TiOCl (Pmmn) by vdW-DF-cx => m_spin(Ti) 0.00 μ_B
Pd2TiIn (Fm-3m) by r2SCAN+D3 => m_spin(Ti) 0.00 μ_B
C14 Laves phase TiCr2 by BEEF-vdW => m_spin(Ti) 0.00 μ_B, m_spin(Cr) 0.00 μ_B
TiAu2 (I4/mmm) by vdW-DF3-opt2 => m_spin(Ti) 0.40 μ_B
hexagonal Ti5Si3 by r2SCAN-L => m_spin(Ti) 0.00 μ_B
γ-TiAl (P4/mmm) by r2SCAN => m_spin(Ti) 0.36 μ_B
Na2Ti2As2O (I4/mmm) by PBE0 => m_spin(Ti) 0.57 μ_B
beta-Ti3Au (Pm-3n) by r2SCAN-L => m_spin(Ti) 0.00 μ_B
Magnéli phase Ti4O7 by revPBE+D3 => m_spin(Ti) 0.28 μ_B
Ti5Ge3 (P63/mcm) by PBEsol => m_spin(Ti) 0.00 μ_B
LiTi2O4 spinel by rev-vdW-DF2 => m_spin(Ti) 0.00 μ_B